Crystal & Space group & Case & Functional & Remark & E$_{vac}$ − E$_F$ [eV] \\
\hline
orthorhombic CaGaAl$_2$ & Pnma, no. 62 & (001) facet, 5.6 Å slab & TM & doubtful & 3.77 \\
tetragonal YNi$_4$Sb$_2$ & P4$_2$/mnm, no. 136 & (001) facet, 10.0 Å slab & DFT-r2SCAN & - & 4.29 \\
monoclinic Au$_2$Ag$_8$In & C2/m, no. 12 & (110) facet, 7.9 Å slab & DFT-PBEsol & - & 4.36 \\
Y$_2$RhGa$_3$ & - & (10-10)-cut slab, ~14 Å thick, indexed on the ordered crystal's axes, outermost Ga replaced by Al & HSEsol & - & 3.21 \\
monoclinic CoPt$_2$Ge$_4$ & C2/m, no. 12 & (010) facet, 8.3 Å slab & DFT-HSE06 & - & 4.50 \\
tetragonal Zr$_4$PtCu & P4/mmm, no. 123 & (110) facet, 7.0 Å slab & DFT-HSE06 & - & 3.73 \\
tetragonal LaScZn$_2$ & P4/mmm, no. 123 & (110) facet, 9.7 Å slab & DFT-PBEsol & - & 3.27 \\
tetragonal SrGaN & P4/nmm, no. 129 & (100) facet, 13.2 Å slab & DFT-HSE06 & - & 2.76 \\
Nb4W3Mo4 & - & (110) film, about 9 Å thick (on the ordered crystal's own axes) & MS0 & - & 4.21 \\
tetragonal YNiCuSi$_2$ & I-4m2, no. 119 & (100) facet, 11.8 Å slab & r2SCAN+rVV10 & - & 4.35 \\
ScAuAg & - & (100) film, about 9 Å thick & DFT-PBEsol & - & 3.91 \\
La2RhGa & P21/m & (010) surface, 7.8 Å film & SG4 & - & 2.78 \\
Pt6Ga8Ge & R-3 & (0001) surface, 10.5 Å film & DFT-r2SCAN & - & 4.27 \\
tetragonal Co$_3$PtNi$_2$ & I4$_1$/amd, no. 141 & (001) facet, 15.8 Å slab & DFT-PBEsol & - & 4.81 \\
CoRuP2 & P21/m & (001) surface, 5.8 Å film & optPBE-vdW & - & 5.37 \\
tetragonal Ca$_2$Mg$_3$Y & P4/mmm, no. 123 & (110) facet, 10.8 Å slab & DFT-r2SCAN & - & 3.31 \\
orthorhombic Ru$_3$Ga$_2$Al & Cmmm, no. 65 & (100) facet, 6.3 Å slab & DFT-r2SCAN & - & 4.71 \\
tetragonal TiTa$_2$Mo$_3$ & P4/mmm, no. 123 & (110) facet, 9.0 Å slab & DFT-r2SCAN & - & 4.63 \\
rhombohedral Sc$_4$Co$_2$Au & R-3m, no. 166 & (0001) facet, 21.3 Å slab & MS-B86bl & - & 2.57 \\
Pd6Cu2Ge & C2/m & (001) surface, 15.4 Å film & v2-sregTM & - & 4.50 \\
monoclinic Ta$_5$Cu & C2/m, no. 12 & (110) facet, 6.4 Å slab & r2SCAN+SOC & - & 4.07 \\
W2Mo5 & I4/mmm & (001) surface, 11.0 Å film & DFT-HSE06 & - & 3.63 \\
rhombohedral TaNb$_2$C$_2$ & R-3m, no. 166 & (11-20) facet, 6.3 Å slab & DFT-PBEsol & - & 3.60 \\
Ti5Pd & Cmmm & (100) surface, 4.4 Å film & SG4 & - & 3.96 \\